amorphous InGaZnO4 of low density (4.75 g/cm³), O vacancy (charge +1; the missing O was bonded to 2 In and 1 Ga; nearest metals In at 1.6 Å, Ga at 1.9 Å, Zn at 2.5 Å, In at 2.8 Å and Ga at 3.0 Å); DFT-r2SCAN (remark: not checked against measurements; a learned potential made the glass; this form is never the stable one in HSE06); overall ESR hyperfine broadening from In, Ga and H nuclei (standard deviation σ) 192.7 mT; overall ESR hyperfine broadening from In, Ga and H nuclei (standard deviation σ, single dominant nucleus excluded) 18.5 mT; unpaired-spin participation ratio relative to the cell size (about 170 atoms) 0.056